Crystal & Symmetry & System & Method & Minimum H–Se interatomic distance in charge state +1 [Å] & Minimum H–Zn interatomic distance in charge state -1 [Å] \\
\hline
MgZn3Se4 & P-43m & interstitial H, an ordered alloy & r2SCAN & 1.48 & 1.63 \\